First-principles data

According to ωB97M(2) with measured sublimation enthalpies, the reaction MoHCp(CO)3(g) + 3/4 CH3OH(g) → Mo(s) + CpH(g) + 3/8 CH2CHCCH(g) + 3/2 CO2(g) + 3/4 HCHO(g) (remark: the same calculation in ωB97M-V missed its lab check) has a reaction enthalpy ΔH at T = 298 K of 0.94 eV.

At the r²SCAN+rVV10 level, Na adatom on freestanding N-doped divacancy graphene with 4 N atoms substituted at the vacancy edge (adsorption site, 70-atom periodic sheet) shows a work function on the side with the atom of 3.67 eV.

According to PBEsol, wurtzite-type Al0.75Sc0.25N containing O at 6.25% of anion sites and charge-balancing cation vacancies at 2.08% of cation sites (stress-free, Al35Sc12N45O3 SQS supercell, one configuration, monodomain) (remark: the same calculation in r2SCAN+rVV10 missed its lab check) has a d33 of 15.5 pm/V, a d31 of -5.7 pm/V, a d15 of -2.9 pm/V and a d33,f (clamped film, along c) of 9.46 pm/V.

According to PBE0-D3(BJ), the gas-phase reaction BHBr2 → BBr2 + H has a R(B-H_LG) in the reactant, LG = leaving group of 1.185 angstrom, a total bond order to the leaving ligand (Wiberg-Mayer analysis) of 0.95, a relaxed stretching force constant of the bond being broken of 397 N/m, a QTAIM charge of the leaving ligand in the reactant of -0.60 e and a ΔE_elec for dissociation into unrelaxed fragments of 437 kJ mol⁻¹.

According to harmonic transition-state theory on RPBE//rev-vdW-DF2, the elementary step BH3* + Cl* ⟶ BH2* + HCl* on Cl-precovered Rh(111) at 6.0 Cl per nm² (simulation cell of 1.01 nm² in the surface plane) (remark: the barrier may be too high, as the path starts above the reactants' lowest state; the layer rearranges into a higher form than its reference, and a lower one may exist; only an estimate, as no saddle converged) has a log10 of the site-normalized forward rate constant in s⁻¹ at unit coverages, 200 °C of 0.8, a log10 of the site-normalized forward rate constant in s⁻¹ at unit coverages, 300 °C of 3.0, a log10 of the site-normalized forward rate constant in s⁻¹ at unit coverages, 400 °C of 4.5 and a base-10 logarithm of the per-site reverse rate constant in s⁻¹ at 300 °C and unit coverages of 4.6.

According to optB88-vdW//rev-vdW-DF2, the dissociation of adsorbed SiCl3OCH(CH3)2 into adsorbed CH3CH(CH3)O and SiCl3 on the Si-terminated C54 TiSi2(111) surface (remark: the same calculation in rev-vdW-DF2 missed its lab check; only an estimate, as no saddle converged) has an E_TS − E_IS, with the adsorbed reactant as initial state of 1.23 eV and a TS energy vs. gas-phase reactant of 0.49 eV.

At the CCSD(T)//ωB97X-D3(BJ) level, F-atom loss on electron ionization of gaseous WF(NH2) (products: W(NH2)⁺ + F + 2 e⁻) (remark: not checked against measurements; a ground state's spin is unsure) shows a reaction threshold energy from thermochemistry at 0 K of 12.88 eV.

According to r²SCAN+rVV10, a cluster of 5 Ru atoms on Si(111) with each top Si atom bonded to one CH3 (most stable configuration found, no reaction with the surface) (remark: this method missed its lab check; may include a change of the surface itself; an atom lies within the surface; includes the cost of raising sunken adatoms to the surface) has a cluster binding energy per atom vs. separated adatoms on the surface (positive = bound) of -1.66 eV and a binding energy of one atom to the rest of the adsorbed cluster, relative to an isolated adatom (positive if bound) of -0.39 eV.